Computed values

PET-OMAD-S (machine-learned potential) run on AgHfSn (P-62m, no. 189) (remark: without LO-TO splitting) finished: maximum zone-center phonon frequency (no LO-TO splitting) = 197 1/cm
GFN1-xTB (tight binding) run on CNV₂ (P4/mmm, no. 123) (remark: without LO-TO splitting) finished: maximum zone-center phonon frequency (no LO-TO splitting) = 489 1/cm